Calculated properties

DFT-HSE06 run on 4H-carborundum, Cl incorporated on the C sublattice neighboring a C vacancy, in its lowest form at each charge (remark: not checked against measurements) finished: lowest of the three principal elastic dipole components, charge +3, Fermi level pinned to the VBM (positive = lattice dilation) = 4.2 eV, P2 (principal elastic dipole components ordered P1 ≤ P2 ≤ P3, positive = expansive), q = +3, EF = E_VBM = 11.5 eV, elastic dipole tensor, max. principal value (q = +3, EF at VBM, > 0 for expansion) = 22.7 eV
DFT-r2SCAN run on monoclinic HfO2 (P21/c), interstitial N next to interstitial N, in its lowest form at each charge (remark: not checked against measurements) finished: lowest of the three principal elastic dipole components, charge +2, Fermi level pinned to the VBM (positive = lattice dilation) = 11.3 eV, P2 (principal elastic dipole components ordered P1 ≤ P2 ≤ P3, positive = expansive), q = +2, EF = E_VBM = 20.6 eV, elastic dipole tensor, max. principal value (q = +2, EF at VBM, > 0 for expansion) = 26.5 eV
DFT-r2SCAN run on AlN (aluminium nitride), B incorporated on the Al sublattice neighboring interstitial H, in its lowest form at each charge (remark: not checked against measurements) finished: lowest of the three principal elastic dipole components, charge +1, Fermi level pinned to the VBM (positive = lattice dilation) = -12.4 eV, P2 (principal elastic dipole components ordered P1 ≤ P2 ≤ P3, positive = expansive), q = +1, EF = E_VBM = -6.0 eV, elastic dipole tensor, max. principal value (q = +1, EF at VBM, > 0 for expansion) = 5.9 eV